{"compound": "trigonal Sr₂BeSi₃", "space_group": "P3m1, #156", "method": "r²SCAN", "E_f [eV per atom]": -0.37}
{"compound": "orthorhombic ScSeI", "space_group": "Pmmn, #59", "method": "r2SCAN+rVV10", "E_f [eV per atom]": -1.74}